Formula, Space group, System, Theory, Remark, Result, expt.
titania(B), -, +3.6% uniaxial deformation along [001], DFT-r2SCAN, -, directionally averaged hole effective mass (harmonic mean) 3.382 m_e, "unstrained TiO2 (anatase, I41/amd): hole mass 0.8 m_e"
lead hafnium titanium oxide Pb3HfTi2O9, "Cmmm, orthorhombic", under 4 GPa, DFT-PBEsol, -, directionally averaged hole effective mass (harmonic mean) 0.434 m_e, -
NaLi3C2O6, C2/m, at 12 GPa, TPSS, -, directionally averaged hole effective mass (harmonic mean) 1.919 m_e, -
Cd2Zn2Se2TeS, P3, -, AM05, -, directionally averaged hole effective mass (harmonic mean) 0.258 m_e, -
barium aluminum titanium oxide BaAl2TiO6, "R32, rhombohedral", -, DFT-PBEsol, -, directionally averaged hole effective mass (harmonic mean) 0.978 m_e, -
GePb4Se3Te2, "Cm, monoclinic", -, PW91, -, directionally averaged hole effective mass (harmonic mean) 0.209 m_e, -
beta-tridymite SiO2, P63/mmc, at 2 GPa, GLLB-SC, doubtful, directionally averaged hole effective mass (harmonic mean) 1.716 m_e, -
B2N7Sc5, "R3m, rhombohedral", -, DFT-r2SCAN, -, directionally averaged hole effective mass (harmonic mean) 4.820 m_e, -
Mo2S7SeW2, "Pm, monoclinic", -, DFT-r2SCAN, -, directionally averaged hole effective mass (harmonic mean) 0.676 m_e, -
potassium copper antimonide K2CuSb, "Cmcm, orthorhombic", under biaxial strain of -1% in the (001) plane, DFT-PBEsol, -, directionally averaged hole effective mass (harmonic mean) 1.285 m_e, -
strontium tin sulfide Sr2SnS4, "Ama2, orthorhombic", +1% uniaxial deformation along [100], DFT-r2SCAN, doubtful, directionally averaged hole effective mass (harmonic mean) 1.361 m_e, -
yttrium indium gallium oxide Y2InGaO6, "P-6m2, hexagonal", under biaxial strain of +1% in the (0001) plane, DFT-PBEsol, -, directionally averaged hole effective mass (harmonic mean) 1.103 m_e; strain energy 1.634 meV per atom; mean in-plane stress (negative in compression) 2.099 GPa, -
ordered In0.8Al0.2Sb, "R3m, rhombohedral", -, r2SCAN+D3(BJ), -, directionally averaged hole effective mass (harmonic mean) 0.068 m_e, -
LiAlHf2O6, Pmm2, -, DFT-PBE, doubtful, directionally averaged hole effective mass (harmonic mean) 1.954 m_e, -
GeO8Sn2Zn2, "C2/m, monoclinic", at the lattice parameters of Cd2Sn2GeO8, DFT-PBEsol, doubtful, directionally averaged hole effective mass (harmonic mean) 4.488 m_e, -
Pb6SSe2Te3, "C2/m, monoclinic", "+3.6% (001) biaxial strain, out-of-plane dimension fixed", DFT-PBEsol, doubtful, directionally averaged hole effective mass (harmonic mean) 0.140 m_e, -
In2AlP2As, P3m1, +3% biaxial strain in the (0001) plane, DFT-r2SCAN, -, directionally averaged hole effective mass (harmonic mean) 0.215 m_e, -
Pb6S5Se, "C2/m, monoclinic", under biaxial strain of +1.5% in the (010) plane, GLLB-SC, doubtful, directionally averaged hole effective mass (harmonic mean) 0.191 m_e, -
wurtzite AlAs, P63mc, -, DFT (LDA), -, directionally averaged hole effective mass (harmonic mean) 0.300 m_e; isotropic shear modulus μ (Hill approximation) 41.56 GPa; E_VRH 105.1 GPa; C11 135.6 GPa; C12 50.37 GPa, "AlAs (F-43m): shear modulus 44 GPa, Young's modulus 116 GPa"
WMoSe3Te, P3m1, -2.25% uniaxial strain along [11-20], DFT (LDA), -, directionally averaged hole effective mass (harmonic mean) 1.280 m_e, -
ordered Sn0.2Si0.8C, "P3m1, trigonal", -, GFN1-xTB (tight binding), -, directionally averaged hole effective mass (harmonic mean) 1.204 m_e, -
S4Se2W3, -, "freestanding sheet, isotropic in-plane strain of +2.4%", DFT-r2SCAN, -, directionally averaged hole effective mass (harmonic mean) 1.543 m_e; strain energy 18.07 meV per atom; average in-plane stress (tensile positive) 3.907 N/m, -
CrO3 (chromium(VI) oxide), "Ama2, orthorhombic", under biaxial strain of -3.6% in the (001) plane, PBE+D3(BJ), -, directionally averaged hole effective mass (harmonic mean) 2.511 m_e; strain energy 8.538 meV per atom; mean in-plane stress (negative in compression) -2.482 GPa, -
ordered TlCl0.5I0.5, "Amm2, orthorhombic", -3% uniaxial deformation along [100], GLLB-SC, -, directionally averaged hole effective mass (harmonic mean) 0.367 m_e, -